Computed values

YCu$_{3}$O$_{4}$ (yttrium copper oxide) (Pm$\bar{3}$n, no. 223), O$_{i}^{0}$, calculated in a cell of 32 atoms
functional: DFT-HSE06
density of electronic states g(E) within roughly 0.4 eV on either side of the Fermi level: 0.265 states/eV per atom

WRhPt$_{14}$ intermetallic (P4/mmm, no. 123), W$_{Pt}^{0}$ (site 2 of 5), calculated in a cell of 32 atoms
functional: DFT-r2SCAN
density of electronic states g(E) within roughly 0.4 eV on either side of the Fermi level: 1.093 states/eV per atom